Calculated properties

The reaction Si-H + CH3OH → Si-OCH3 + H2 of one molecule with one Si-H bond in a-Si:H with 10 at.% H (H₁₂Si₁₀₈ model) (at one 1.5 Å bond picked as typical, with the attacked Si bonded to H at 1.50, Si at 2.33, Si at 2.35 and Si at 2.48 Å, and the leaving H to 1 Si, with the molecule beside it, before it reacts) was studied in r2SCAN+rVV10 (remark: a learned potential made the glass), where its distance from the attacked Si to the leaving H equals 1.50 Å, its distance from the attacked Si to the molecule's O equals 5.30 Å, its distance from the molecule's O to the transferred H equals 0.97 Å and its distance from the leaving H to the transferred H equals 4.93 Å.